How well do first-principles methods describe HoAgSe2 (P212121)?

Density. Calculations give 7.43 g/cm³ with r2SCAN+rVV10 and 7.28 g/cm³ with r2SCAN meta-GGA. In the lab it is 7.17 g/cm³ (orthorhombic, AgErSe2 type, X-ray).